Simulation summary

[optB88-vdW//rev-vdW-DF2] NH3* → NH2* + H* on Mo(110) precovered with 12.5 CO/nm², slab area 1.12 × 10⁻¹⁴ cm² per cell (remark: the same calculation in rev-vdW-DF2 missed its lab check on clean surfaces' barriers): reverse barrier height, Eb,rev, from products at infinite separation on the surface = 1.13 eV
[HSE06 on r2SCAN geometries] amorphous InGaZnO_x (In/Ga/Zn molar ratio 10/1/1), O atom (bonded to 4 In; 2.95 Å from the defect) at an O vacancy with one H 2.5 Å away (charge -1; as H on metal; the missing O was bonded to 2 In and 1 Ga; the metals nearest to the vacant site are In at 1.4 Å, Ga at 1.6 Å, In at 2.2 Å, In at 3.2 Å and In at 3.5 Å) (remark: such values missed their lab check; a learned potential made the glass; metals trap two of the electrons, and in HSE06 such forms are almost never as stable as charge +1): ¹⁷O C_Q = -2.12 MHz
[RPBE//rev-vdW-DF2] decomposition of surface-bound CH3CH2CH2CH3 to surface-bound CH3CH2CH2CH2 and hydrogen adatom on Rh(100) (remark: the reactant is unbound in this method, so this means little): intrinsic activation energy of the surface step, from the adsorbed reactant = 0.70 eV
[r2SCAN] MoSi2 (I4/mmm), interstitial O, most stable site, O next to 2 Si and 2 Mo, O taken from H2O with release of H2 (remark: not checked against measurements): heat of solution without zero-point correction = 3.66 eV, heat of solution with zero-point correction = 3.46 eV
[HISS + transition-state theory with r2SCAN prefactors] amorphous indium gallium tin oxide (In:Ga:Sn = 4:1:1 in atomic ratio) with interstitial hydrogen, independent structural model 2 with 155 atoms (remark: a learned potential made the glass; the activation energy is too high, to judge by measurements on In-Ga-Zn oxides): log10 of the defect diffusivity in cm²/s, charge +1, 100 °C = -18.2, log10 of the defect diffusivity in cm²/s, charge +1, 200 °C = -14.8, log10 of the defect diffusivity in cm²/s, charge +1, 300 °C = -12.6, log10 of the defect diffusivity in cm²/s, charge +1, 400 °C = -11.0
[r2SCAN] In-Ga-O in the amorphous phase (In:Ga at. ratio 3:1), O atom (bonded to 3 In; to 4 In without the defect; 2.67 Å from the defect) at interstitial H (charge -1; as a hydroxyl; nearest metals In at 2.3 Å, In at 2.4 Å, In at 2.7 Å, In at 2.9 Å and In at 2.9 Å) (remark: not checked against measurements; a learned potential made the glass; metals trap two of the electrons, and in HSE06 such forms are almost never as stable as charge +1; without the cell's charged background, about 0.2 eV higher per unit of positive charge; with the core hole its sign may differ): initial-state O 1s core-level binding energy shift relative to the O average in the defect-free film = -0.36 eV, initial-state contribution to the O 1s binding energy shift, referenced to the same atom with no defect present = -0.37 eV
[r2SCAN with HSE06 band edges] ordered Ga0.25Al0.75P (P-43m), vanadium incorporated on the Ga sublattice, alloy with ordered site occupancies, growth conditions best suited to forming the defect, μ_V − μ_V(elemental) = -1.02 eV, μ_Ga − μ_Ga(elemental) = -0.22 eV (remark: not checked against measurements): formation energy in the +2 charge state with the Fermi level at the valence band maximum = 1.34 eV, formation energy in the +1 charge state with the Fermi level at the valence band maximum = 1.23 eV, formation energy in the 0 charge state with the Fermi level at the valence band maximum = 1.55 eV, formation energy in the -1 charge state with the Fermi level at the valence band maximum = 3.58 eV, formation energy in the -2 charge state with the Fermi level at the valence band maximum = 6.51 eV, formation energy for EF in the middle of the band gap = 1.55 eV
[HSE06 ΔSCF on r2SCAN geometries] wurtzite AlN (P63mc), Ge on Al's site next to Hf on Al's site, charge 0, atom: N with 3 Al at 1.80 to 2.00 Å and 1 Hf at 2.00 Å, 2.0 Å from the defect (remark: such values missed their lab check): N 1s XPS chemical shift relative to the defect-free host = -1.45 eV
[r2SCAN+rVV10] ferroelectric Pca2_1 Hf0.5Zr0.5O2(001) film sandwiched between Ti-terminated TiN(111) electrodes under short-circuit conditions, 8 cation planes thick, ordered alloy, rock-salt TiN strained to fit the film, abrupt single-domain model, polarization counted from cubic fluorite, polarized from bottom to top, with one added O atom between cation planes 4 and 5 from the bottom, one per 79 Å², neutral cell (remark: not checked against measurements; the added atom left the layer that it was put in; the film became distorted at an interface): uncorrected E_form of the added O (reference O2, 0 K) = -4.93 eV, Bader electron transfer from the defect to the bottom electrode atoms = -0.03, electron donation from the defect to the top electrode (TE) atoms by Bader partitioning = 0.03, Bader charge of the added O = -1.29 e
[HSE06-D3//r2SCAN+rVV10] C2H6 on chlorinated rutile TiO2(110) (2.6 terminal Cl and 2.6 bridging Cl per nm²), molecular adsorbate, areal density 0.87 nm⁻² (remark: not checked against measurements; depends on the slab's thickness): adsorption energy, defined as E(adsorbate/surface) − E(surface) − E(free adsorbate) = -0.53 eV
[LAK on r2SCAN geometries] Ga-Zn-O in the amorphous phase (Ga:Zn at. ratio 2:1), Zn atom (bonded to 4 O; 2.49 Å from the defect) at an O vacancy holding two H (charge 0; as two H on metals; the missing O was bonded to 2 Ga and 1 Zn; nearest metals Ga at 1.7 Å, Ga at 1.9 Å, Zn at 2.0 Å, Zn at 3.0 Å and Ga at 3.1 Å) (remark: such values missed their lab check; a learned potential made the glass): ⁶⁷Zn quadrupole coupling constant (C_Q) = 27.9 MHz
[LAK on r2SCAN geometries] In-Zn-O in the amorphous phase (In:Zn at. ratio 1:3), O atom (bonded to 1 In and 3 Zn; 3.37 Å from the defect) at an O vacancy (charge +2; the missing O was bonded to 4 Zn; nearest metals Zn at 2.2 Å, Zn at 2.4 Å, Zn at 2.5 Å, Zn at 2.8 Å and Zn at 3.5 Å) (remark: such values missed their lab check; a learned potential made the glass): ¹⁷O C_Q = 3.17 MHz
[optB88-vdW on rev-vdW-DF2 geometries] unmodified ruthenium (10-10), ordered monolayer of the thiol C8H18S (R-SH → RS* + ½ H2, R = octyl) (remark: this kind of calculation missed its lab check): more stable of the coverages 3.49 and 4.36 by energy per molecule = 4.36 molecules/nm²
[ωB97M-V//PBE0-D3(BJ)] gas-phase reaction CH2CCHNH2 → CH2CCNH + H2 (remark: not checked against measurements): ΔHr(T = 298 K) = 144.5 kJ mol⁻¹
[HISS] C on Si's site near the interface of SiO2 on the polar faces of 4H-SiC, 1.3 Å into the amorphous SiO2 from interface 2, the C face, (000-1), of 4H-SiC against SiO2, at a site bonded to 4 O (remark: one site in one model; involves a charge that breaks a bond of the interface's own; the same calculation in HSE06 missed its lab check): effective correlation energy U for defect charge q = 0 = 2.83 eV
[PBEsol (partly with r2SCAN force constants) + T-matrix] ZnInGaO4 (R3m), vacancy on O's site, ordered model, (1 Ga + 3 In)-coordinated O site, neutral (remark: not checked against measurements; the real, disordered material conducts heat much less well; a lower structure may have been missed; this charge state may not be the stable one): lowest-lying phonon scattering resonance frequency, phase-shift derived, sharp or broad = 2.0 THz